Computed values

We ran transition-state theory on rev-vdW-DF2//r2SCAN+rVV10 on the reaction MoOCl4 → MoOCl4* (with its Mo=O added across a bond of the surface's Si, which opens) on OCH3-terminated α-cristobalite SiO2(101) (4.9 OCH3/nm²) (10 Pa gas pressure, 1.63 nm² cell) (remark: this method missed its lab check on sticking probabilities; with estimated vibrations) and found that its log k (base 10, k in s⁻¹) for the surface reaction from the adsorbed state at 250 °C is -16.2.
We ran rev-vdW-DF2//r2SCAN+rVV10 on bis(ethylcyclopentadienyl)ruthenium adsorbed on a full inhibitor layer of aniline (bound by aniline → C6H6N* + ½ H2; 2.7 per nm²) on bare W(110) (1.48 nm² cell) (remark: not checked against measurements) and found that its molecular ΔE_ads (negative for binding) is -0.87 eV.
We ran transition-state theory on rev-vdW-DF2//r2SCAN+rVV10 on the reaction CCTBA → C12H9Co2O6* + H* (by C-H scission; CCTBA = dicobalt hexacarbonyl tert-butylacetylene) at a full inhibitor layer of (dimethylamino)trimethylsilane (bound by SiMe3(NMe2) → SiC5H14N* + ½ H2; 1.9 per nm²), less one molecule per cell, on Ru (0001), bare (10 Pa gas pressure, 1.57 nm² cell) (remark: not checked against measurements; an unconfirmed saddle; with estimated vibrations) and found that its Arrhenius parameter Ea for the rate constant from the adsorbed state at 250 °C is 0.15 eV, its log k (base 10, k in s⁻¹) for the surface reaction from the adsorbed state at 250 °C is 11.6, its decadic logarithm of the reverse reaction rate constant, k in s⁻¹, at 250 °C is 7.2 and its log10 γ (γ = reaction probability per collision) at 250 °C is 0.0.
When the reaction [C4H9S]* + InMe3 → Me* + [C4H9S]InMe2 (InMe3 = trimethylindium) at a full inhibitor layer of butanethiol (bound by BuSH → C4H9S* + ½ H2; 5.6 per nm²), less one molecule per cell, on TiN(100) (clean surface) (1.78 nm² supercell) is calculated with optB88-vdW//r2SCAN+rVV10 (remark: not checked against measurements; in the adsorbed product the ligand only bridges to the surface; the reference layer relaxed to a lower form), the energy of the adsorbed products relative to the separated reactants is -0.10 eV.
When the reaction [C4H9O3P]H* + MoCl5 → [C4H9O3P]MoCl4* + HCl at a full inhibitor layer of butylphosphonic acid (bound by BuPO3H2 → PC4H10O3* + ½ H2; 5.4 per nm²), less one molecule per cell, on Co (0001), bare (10 Pa gas pressure, 1.47 nm² cell) is calculated with transition-state theory on optB88-vdW//r2SCAN+rVV10 (remark: not checked against measurements; an upper limit; each molecule is taken to wait as the bound ion; from a constrained structure, not a true saddle; the adsorbed precursor is ionized, so this holds only at about one per cell; the top may be a constrained point on the way into the layer; with estimated vibrations), the log k (base 10, k in s⁻¹) for the surface reaction from the adsorbed state at 400 °C is 0.2.
When the reaction C5H14NSi* → CH2* + C4H12NSi* at a full inhibitor layer of (dimethylamino)trimethylsilane (bound by SiMe3(NMe2) → SiC5H14N* + ½ H2; 2.0 per nm²) on Rh (111), bare (0.99 nm² supercell) is calculated with RPBE//r2SCAN+rVV10 (remark: r2SCAN+rVV10 missed its lab check on layers' densities and losses; its electronic state is in doubt; r2SCAN+rVV10's magnetism here may be an artefact), the activation energy is 0.31 eV.
When the reaction O-H* + Hf(NMe2)4 → O-Hf(NMe2)3* + HNMe2 (Hf(NMe2)4 = tetrakis(dimethylamido)hafnium) at a full inhibitor layer of 1,2-ethanedithiol (bound by ethanedithiol + OH* → C2H5S2* + H2O; 3.3 per nm²) on OH-terminated amorphous HfO2 (6.7 OH nm⁻²) (10 Pa gas pressure, 1.19 nm² cell) is calculated with transition-state theory on rev-vdW-DF2//r2SCAN+rVV10 (remark: not checked against measurements; a surface atom is drawn up, over an unknown barrier; from a constrained structure, not a true saddle; one patch of a glass that a learned potential made; with estimated vibrations), the log10 of the net rate per site in s⁻¹ at 150 °C, ignoring competing reactions is -18.2, the log10 of the net rate per site in s⁻¹ at 250 °C, ignoring competing reactions is -15.8 and the log10 of the net rate per site in s⁻¹ at 350 °C, ignoring competing reactions is -14.1.
When the reaction Ru(PhEt)* + H2 → RuH(PhEt)* + H* (with that H on an atom that held the fragment) on amorphous MoO3 with 4.1 OH per nm² (a model of molybdenum's native oxide), carrying the product of Ru(PhEt)(Et-chd) → Ru(PhEt)* + Et-chd (10 Pa gas pressure, 1.46 nm² cell) is calculated with transition-state theory on HSE06-D3(BJ)//r2SCAN+rVV10 (remark: not checked against measurements; a lower path may exist; a structure isn't fully relaxed; from a constrained structure, not a true saddle; includes a rearrangement of the surface; its electronic state is in doubt; one patch of a glass that a learned potential made; the precursor's own reaction is doubtful; the product can fall back, so it assumes a further step that takes 1 s; with estimated vibrations), the log10 of the net rate per site in s⁻¹ at 150 °C, ignoring competing reactions is -9.3, the log10 of the net rate per site in s⁻¹ at 250 °C, ignoring competing reactions is -9.5, the log10 of the net rate per site in s⁻¹ at 350 °C, ignoring competing reactions is -9.6 and the log10 of the net rate per site in s⁻¹ at 450 °C, ignoring competing reactions is -9.7.
When the reaction Ge-H* + MoOCl4 → Ge-Cl* + MoHOCl3 on Ge(100)-(2×1), with one H on each dimer atom (1.28 nm² cell) is calculated with r2SCAN+rVV10, the Ge-Cl distance of the bond formed in the reaction, in the product geometry is 2.19 Å.
When the reaction Mo(PhEt)2 → C16H19Mo* + H* (by C-H scission; Mo(PhEt)2 = bis(ethylbenzene)molybdenum) on bare Cu(111) (1.48 nm² cell, gas at 10 Pa) is calculated with transition-state theory on r2SCAN+rVV10 (remark: this method missed its lab check on sticking probabilities; a structure isn't fully relaxed; the path was followed in a higher electronic state; the saddle may be that of another motion; with estimated vibrations), the log10 γ (γ = reaction probability per collision) at 250 °C is -4.8.
We ran r2SCAN+rVV10 on the reaction Ru(tmm)(CO)3 → Ru(tmm)(CO)2* + CO* (Ru(tmm)(CO)3 = tricarbonyl(trimethylenemethane)ruthenium) at a full inhibitor layer of (dimethylamino)trimethylsilane (bound by SiMe3(NMe2) → SiC5H14N* + ½ H2; 1.9 per nm²) on bare Ir(111) (1.59 nm² cell) (remark: not checked against measurements; the inhibitors move aside, over an unknown barrier) and found that its energy of the adsorbed products relative to the separated reactants is -1.50 eV.
We ran transition-state theory on ωB97M-V//r2SCAN+rVV10 on bis(ethylcyclopentadienyl)ruthenium adsorbed on a full inhibitor layer of (dimethylamino)trimethylsilane (bound by SiMe3(NMe2) + H* → SiC3H9* + C2H7N; 3.3 per nm²) on Si0.5Ge0.5(100), with OH on each dimer's Si and H on its Ge, on alternate sides of the row (1.22 nm² cell) (remark: not checked against measurements; one random arrangement of the alloy; with estimated vibrations) and found that its base-10 logarithm of the rate constant for desorption of the intact molecule in s⁻¹ at 150 °C is 11.8.